According to HSE06+SOC, Ba2TeSe3 (Immm) has a thermoelectric power of the undoped crystal at 300 K of 0 uV/K.
According to r²SCAN, the 193Ir Mössbauer spectrum of BaIrSn₅ (P4/mmm, no. 123) has an Ir quadrupole splitting of 0.46 mm/s, an electric field gradient Vzz at Ir of 3.01 ×10²¹ V/m² and a quadrupole asymmetry parameter for iridium of 0.00.
According to r²SCAN, Fe3IrPt6 (P21/m) has an electric field gradient Vzz at Ir of 2.59 ×10²¹ V/m², a quadrupole asymmetry parameter for iridium of 0.73, an Ir quadrupolar coupling magnitude of 51.1 MHz and a highest ν_NQR(Ir) of 27.8 MHz.
At the r²SCAN level, the 193Ir Mössbauer spectrum of Hf₃Ir₂Si₃ (Cmcm, no. 63) shows an Ir quadrupole splitting of -1.15 mm/s, an electric field gradient Vzz at Ir of -6.56 ×10²¹ V/m² and a quadrupole asymmetry parameter for iridium of 0.95.